Computed values

We ran OFR2 on Sb substituting for P in BaGaP2O8 (P-3) (1 in 6) and found that its density of states within about 0.4 eV of the Fermi level is 0.695 states/eV per atom.
When a Cl-for-C substitution (site 1 of 4) in C8 Nb1 Ta7 (R-3m, #166) (doped with 12.5% chlorine) is calculated with r²SCAN-L, the density of states within about 0.4 eV of the Fermi level is 0.308 states/eV per atom.
We ran r2SCAN on As1 Ba2 Ge1 Pd6 (R-3m, #166) and found that its density of states within about 0.4 eV of the Fermi level is 0.353 states/eV per atom.
When a neutral Cu vacancy in CaZrCu2 (P4/mmm) (32-atom cell) is calculated with HSE06, the density of states within about 0.4 eV of the Fermi level is 0.684 states/eV per atom.
We ran PBEsol on a neutral Ag monovacancy (site 2 of 2) in Ag3 Pd12 V1 (P4/mmm, #123) (32 atoms per supercell) and found that its density of states within about 0.4 eV of the Fermi level is 1.034 states/eV per atom.
When NbWSSe3 (Pmn21) is calculated with rVV10, the density of states within about 0.4 eV of the Fermi level is 0.463 states/eV per atom.
We ran mTASK on C2 P1 Sb1 Sc4 (P-6m2, #187) and found that its density of states within about 0.4 eV of the Fermi level is 0.179 states/eV per atom.
We ran PBEsol on an Al-for-Ge substitution in Ba4 Ge1 Zn3 (Pmm2, #25) (substitution level 1/4) and found that its density of states within about 0.4 eV of the Fermi level is 0.839 states/eV per atom.
When a Pb-for-Ga substitution in Cr2GaC MAX phase (doped with 25% lead) is calculated with r2SCAN, the density of states within about 0.4 eV of the Fermi level is 0.556 states/eV per atom, the spin polarisation near the Fermi level is 20.64 %, the net spin moment of the cell is 11.44 μB and the largest spin moment on one atom is 2.281 μB.
When Li5 Tl2 (R-3m, #166) is calculated with rVV10, the density of states within about 0.4 eV of the Fermi level is 0.351 states/eV per atom.
We ran LDA on Co substituting for In (site 1 of 2) in In3Te4 (R-3m) (1 in 12) and found that its density of states within about 0.4 eV of the Fermi level is 0.375 states/eV per atom.
We ran r2SCAN on a neutral interstitial B atom in Al1 Ge3 Sr2 Zn4 (P-4m2, #115) (30 atoms per supercell) and found that its density of states within about 0.4 eV of the Fermi level is 0.213 states/eV per atom.
We ran PBEsol on As4 Hf1 La4 O4 Ru2 Zr1 (I-42m, #121) and found that its density of states within about 0.4 eV of the Fermi level is 0.275 states/eV per atom and its energy of mixing from La2ZrRuAs2O2 and La2HfRuAs2O2 in the P-4m2 structure is -0.095 meV/atom.
When a neutral Nb vacancy (site 3 of 3) in TaNb5C3 (R3) (36-atom cell) is calculated with PBEsol, the density of states within about 0.4 eV of the Fermi level is 0.562 states/eV per atom.
We ran r2SCAN on Ag1 Pd9 Pt2 (P4/mmm, #123) and found that its density of states within about 0.4 eV of the Fermi level is 1.469 states/eV per atom.
When a neutral interstitial H atom in Ba2 Rh1 (P-3m1, #164) (36 atoms per supercell) is calculated with r²SCAN+SOC, the density of states within about 0.4 eV of the Fermi level is 0.590 states/eV per atom.
When a Mn-for-Sn substitution in Ir1 Sn2 (Fm-3m, #225) (substitution level 1/16) is calculated with HSE06, the density of states within about 0.4 eV of the Fermi level is 0.386 states/eV per atom, the spin polarisation near the Fermi level is 5.03 %, the net spin moment of the cell is 3.962 μB and the largest spin moment on one atom is 4.455 μB.
We ran r2SCAN on a neutral Au-on-In antisite in PdAuAgIn (P42/mmc) (32-atom cell) and found that its density of states within about 0.4 eV of the Fermi level is 0.327 states/eV per atom.
We ran PBEsol on MnNiSe3 (R-3) (remark: not the ground state) and found that its density of states within about 0.4 eV of the Fermi level is 0.774 states/eV per atom, its spin polarisation near the Fermi level is -25.97 %, its largest spin moment on one atom is 2.304 μB and its energy of mixing from Ni2Se3 and Mn2Se3 in the R-3 structure is 26.12 meV/atom.
When Ag3 Cd2 Pd3 (Fmmm, #69) is calculated with MS2, the density of states within about 0.4 eV of the Fermi level is 0.260 states/eV per atom.
When Ge1 Ni1 Pd1 (P31m, #157) is calculated with PBEsol, the density of states within about 0.4 eV of the Fermi level is 0.312 states/eV per atom.
We ran SOGGA on a Fe substitutional in Mn (Fm-3m, #225) (substitution level 1/27) and found that its density of states within about 0.4 eV of the Fermi level is 1.479 states/eV per atom.
When Sn substituting for Al in Mg3Pt3Al2 (P63/mcm) (1 in 8) is calculated with optPBE-vdW, the density of states within about 0.4 eV of the Fermi level is 0.345 states/eV per atom.
When a Cu-for-Ni substitution (11-fold site) in Ge4 Hf1 Ni6 (P-6m2, #187) (substitution level 1/18) is calculated with r²SCAN+rVV10, the density of states within about 0.4 eV of the Fermi level is 0.466 states/eV per atom.